[PBEsol ΔSCF on r2SCAN+rVV10 geometries] bare α-quartz SiO2(0001), closed by siloxane bridges, N atom (in C3H8N; bonded to 2 C, and to 2 Si of the surface) of the adsorbed product of the step Hf(NEtMe)4 → Hf(NEtMe)3* + NEtMe*, coverage 0.70 per nm² (remark: not checked against measurements; the product may have lower forms): nitrogen 1s core-level shift (CLS) from the N site with 2 C and one Hf as nearest neighbours in an isolated Hf(NEtMe)4 molecule = 3.38 eV
[r²SCAN] wurtzite AlN with Zn on 16.7% of the cation sites and Si on 16.7% of the cation sites, (0001) film at -3% biaxial strain, one quasi-random Al32Zn8Si8N48 cell, lowest unconstrained path found for polarization reversal in 48 formula units (remark: not checked against measurements): activation barrier for ferroelectric switching = 93.9 meV per formula unit
[r2SCAN with HSE06 band edges] rutile magnesium fluoride, Be_Mg defect: most positive thermodynamically stable charge state = 1 e, lowest stable charge state = 0.00 e
[PBEsol] Zn substituting for Ir at the Σ3 (112)[1-10] symmetric tilt grain boundary in IrAl with the CsCl structure, areal solute density 1/0.88 nm⁻² (remark: not checked against measurements): minimum segregation energy over all sites, relative to a substitutional site in bulk IrAl (negative if bound) = -0.81 eV
[rev-vdW-DF2] reaction Ru(EtCp)(dmpd)* → Ru(EtCp)* + dmpd* on Ru(10-15) precovered with 5.9 NH per nm², 1.69 nm² cell, dmpd: 2,4-dimethylpentadienyl (remark: this method missed its lab check on clean surfaces' barriers; the layer rearranges into a higher form than its reference, and a lower one may exist; the search may have missed a lower arrangement of the layer; the clean surface was searched harder than the layer): transition-state energy relative to that on the clean surface, both referenced to the gas phase = 2.65 eV
[rev-vdW-DF2] conversion of adsorbed Mo((CH3)3CN)2(N(CH3)2)2 into Mo((CH3)3CN)2(CH3NCH2)(N(CH3)2) and an H atom, both adsorbed, on molybdenum (110) precovered by 14.3 Si atoms per square nanometre, supercell area of 1.75 nm² (remark: this method puts whole depositions too far uphill; an adsorbed state may be short-lived; the surface itself rearranges): reaction energy relative to isolated adsorbed species, without coadsorbate interactions = -0.36 eV
[PBEsol on HSE06 geometries] rutile tin dioxide, (Ga_Sn–Ga_Sn) defect complex, charge -1, spin 1/2, about Cs symmetry, nucleus: Ga with 6 O at 1.92 to 2.17 Å, part of the defect, 2.17 Å from the atom with the most spin: ⁶⁹Ga quadrupolar coupling constant CQ = -8.36 MHz, atomic spin population (Voronoi partitioning) = -0.006 electrons
[harmonic transition-state theory on optB88-vdW//rev-vdW-DF2] Cl elimination from adsorbed SiH3Cl to adsorbed SiH3 on Si-terminated PtSi(011) (lattice axes b < a < c) carrying 17.7 Pt/nm², supercell area of 1.58 nm² (remark: the same calculation in rev-vdW-DF2 missed its lab check on clean surfaces' barriers; the path may rise further; only an estimate, as no saddle converged; further bonds break past the saddle): log10 of the reaction probability per incident gas molecule at 300 °C = 0.0